First-principles data

At the MS0 level, Ti6Nb4CoPd (I4/mmm) shows a calculated bandgap energy of 0.0 eV. According to HSE06, monoclinic SnPb4SeTe4 (C2/m, monoclinic) (+1% axial strain in the [001] direction) has a maximum distance from Sn to its first-shell neighbors of 3.178 Å and a ⟨ε⊥⟩ of -0.318 %. According to B3PW91, monoclinic Li2InGaSe2Te2 (C2, monoclinic) has a calculated bandgap energy of 2.8 eV. At the PET-MAD-S 1.6 (machine-learned potential) level, monoclinic Zr3NbPd8 (C2/m, monoclinic) (remark: without LO-TO splitting) shows a highest-frequency Γ mode without LO–TO splitting of 216 cm^-1.